compound, space group, system, method, result
BaSrHf2O6, "P4/mmm, tetragonal", "ε_[010] = +1%, uniaxial", PBE+D3(BJ)-ATM, electron band mass 0.48 m_e
ScAlN2, "R-3m, rhombohedral", "under uniaxial strain of +3% in the [11-20] direction, other dimensions fixed", rSCAN, calculated smallest valence-to-conduction band gap at the same k-point 2.986 eV